Task: estimate the r2SCAN+rVV10 result for an I-on-S substitution (I(S)) (site 2 of 2) in 4H-ZnS (#186) (on 1 of 16 sublattice sites) (remark: doubtful: it includes the strain energy of another functional's geometry).
Answer: energy of substitution 2.92 eV

Task: estimate the HSE06 result for the (1 1 0) surface of Ti2TaBi (#123) (t_film = 9.8 Å).
Answer: calculated band gap Eg 0.00 eV

Task: estimate the r2SCAN+SOC result for Hf7ZrSi2C4 (#8) (remark: doubtful: it includes the strain energy of another functional's geometry).
Answer: formation energy per atom -0.92 eV per atom

Q: What does rev-vdW-DF2 give for a P-on-Sb substitution (P(Sb)) in famatinite Cu3SbS4 (on 1 of 4 sublattice sites)?
A: The density of states N(E) averaged over approximately EF ± 0.4 eV is 0.243 states/eV per atom.

Task: estimate the BEEF-vdW result for a Sb-on-Cu substitution (Sb(Cu)) in SrCu3O4 (#223) (on 1 of 12 sublattice sites).
Answer: energy of substitution -0.75 eV

Q: What does HSE06 give for HfZr3O8 (#8)?
A: The calculated maximum bandgap in the neighbourhood of the Fermi energy is 5.670 eV and the calculated E_gap (HOMO-LUMO) is 5.670 eV.

Task: estimate the LDA result for HfZrMoIr (#216) (remark: doubtful: it includes the strain energy of another functional's geometry).
Answer: formation energy per atom -0.55 eV per atom

Task: estimate the PBEsol result for a N-on-O substitution (N(O)) in CrSnO2 (#166) (on 1 of 14 sublattice sites) (remark: doubtful).
Answer: energy of substitution 2.90 eV

Q: What does PBEsol give for the (0 1 0) surface of Sr3As2 (#71) (t_film = 11.9 Å)?
A: The surface energy per unit area is 0.43 J/m².

Q: What does PBEsol give for the (1 1 0) surface of Ba3Ga2Si4 (#12) (t_film = 7.9 Å)?
A: The surface energy per unit area is 0.76 J/m².

Q: What does PET-OMat-S (machine-learned potential) give for Pt3Sn2 (#62)?
A: The average volume per atom is 19.2 Å³/atom.

Task: estimate the rVV10 result for an isolated sheet of PtTa2Se6 (#12) (layer count 1).
Answer: density of states N(E) averaged over approximately EF ± 0.2 eV 0.161 states/eV per atom

Task: estimate the HISS result for ScTeSe (#63) (remark: doubtful: the k-points may have missed a band edge, or a crossing of bands).
Answer: density of states N(E) averaged over approximately EF ± 0.4 eV 0.069 states/eV per atom

Task: estimate the HSE12s result for the (0 0 1) surface of SiSn (#69) (H-capped slab of thickness 5.5 Å).
Answer: calculated band gap Eg 1.37 eV

Q: What does rev-vdW-DF2 give for NiC2N2S2 (#12)?
A: The magnetic moment per atom is 0.29 μ_B/atom.

Task: estimate the HSE06 result for a (100)-oriented film of SrTiN2 (~10 Å thick, outermost Ti replaced by Hf).
Answer: electron affinity (EA) 1.29 eV